Simulation summary

half-Heusler DyNiSb, mobile electrons by r²SCAN+SOC (remark: The undoped crystal's own electrons and holes change the coefficient by 10 μV/K or more up to 10¹⁹ per cm³ at 600 K and up to 10²⁰ at 900 K, and the second set's often at heavier doping and lower temperature too. Those values, of which some even have their sign reversed, hang on the gap, and on giving electrons and holes the same relaxation time. In the DFT code and without spin-orbit coupling, HSE06 gives these bands a gap of 0.45 eV) => S (900 K, doping 1e+18 cm⁻³) 15 μV K⁻¹, S (900 K, doping 1e+19 cm⁻³) -74 μV K⁻¹, S (900 K, doping 1e+20 cm⁻³) -302 μV K⁻¹, S (900 K, doping 1e+21 cm⁻³) -148 μV K⁻¹